tetragonal ordered In₀.₃₇₅Ga₀.₆₂₅Sb (P4̄m2, tetragonal), Cd_In (site 2 of 2), on 1 of 6 sublattice sites / MACE-MPA-0 (machine-learned potential) / substitution energy: 0.20 eV
K2AuI2Br3 (P1) / r²SCAN (remark: doubtful) / electron effective mass m*: 0.21 mₑ
orthorhombic Cs₂AgNbSe₄ (Fddd, orthorhombic), Sn_Nb, on 1 of 4 sublattice sites / r²SCAN+D3(BJ)-ATM / total spin moment per cell: 1 μ_B / maximum local spin moment: 0.099 μ_B
tetragonal Au₃AgCu₂ (P4/mmm, tetragonal) / EAM (force field) (remark: without LO-TO splitting) / highest phonon wavenumber at q = 0 (without LO–TO splitting): 193 cm-1
orthorhombic W₆Mo (Fmmm, orthorhombic) / HSE06 (remark: doubtful: it includes the strain energy of another functional's geometry) / E_form: 0.00 eV per atom
hexagonal MgYZn(101̄0) slab (P6̄2m, hexagonal), d_slab = 6.4 Å / vdW-DF3-opt2 / theoretical electronic band gap: 0.00 eV
gamma-CuI (F-43m), (110) surface, 12.6 Å film / PBEsol / ionization energy: 4.63 eV [experiment: CuI (F-43m): ionisation energy 6 eV (photoemission threshold)]
monoclinic In₃Al₃P₅Sb (Pm, monoclinic), Mg_In (next to 3 P and 1 Sb), on 1 of 6 sublattice sites / PBEsol / substitution energy: -0.29 eV
trigonal Co₂Cu₅Al₅ (P3m1, trigonal), Pt_Co (next to 6 Al and 6 Co), Pt doping level: 25% / r²SCAN (remark: doubtful: two programs disagree under PBEsol) / total spin moment per cell: 3.515 μ_B / maximum local spin moment: 1.461 μ_B
Mn2ZnC, (11-20) film, about 8 Å thick (on the ordered crystal's own axes), with Cu for the outermost Mn / PBEsol / density of electronic states g(E) within roughly 0.2 eV on either side of the Fermi level: 0.560 states/eV per atom / spin polarization P close to the Fermi level: -7.03 % / maximum local spin moment: 1.735 μ_B
trigonal CdTiTeO₆(112̄0) slab (P312, trigonal), d_slab = 7.7 Å / HSEsol / theoretical direct band gap: 3.640 eV
tetragonal LaCoBN(100) slab (P4/nmm, tetragonal), d_slab = 12.9 Å / MACE-MPA-0 (machine-learned potential) / surface energy: 1.72 J/m²